Formula & Symmetry & System & Theory & Result \\
\hline
Fe1 Mn1 O6 Y2 & #14 & V$_{Mn}$[0] defect & r2SCAN+U & total magnetic moment change ΔM upon vacancy formation 7 Bohr magnetons \\
Hf2 N3 Y1 & #164 & Mo in dilute solid solution & DFT (r2SCAN) & enthalpy of solution of Mo 1.38 eV; solution energy of Mo at the solubility limit 1.53 eV; lattice volume change per dissolved molybdenum atom -2.4 Å^3 \\